Simulation summary

Compound, Symmetry, Functional, Remark, Result
Ba4S5Sn, R-3m, r2SCAN+rVV10, -, magnetic moment 0.00 μB per atom
AlCo3Mn2(110) slab, Cmmm, r2SCAN, -, surface energy 2.49 J/m²
NaFe3O5, Pnnm, r2SCAN+U, -, density 4.61 g/cm³; energy above competing phases 17 meV/atom
As2Cs2Pd, Cmcm, r2SCAN+rVV10, the magnetic order is undecided, largest atomic moment 0.14 μB; magnetisation 0.06 T; size of the spin polarisation at Fermi level 46 %
Ca2Cl7Cs3, I4/mmm, r2SCAN, -, shear modulus 11 GPa; Young's modulus 27 GPa
Al2BeN4Si, I-42m, derived from diffusion Monte Carlo on cohesion (with LDA's fixed nodes) and from the RPA on formation and cohesion (on r2SCAN's orbitals), -, shortfall of the RPA's cohesive energy 0.23 eV per atom
Nb3O8V, Cm, HSE06, -, magnetic moment 0.00 μB per atom
PtTe2Th, P3m1, rev-vdW-DF2, -, formation energy -0.92 eV per atom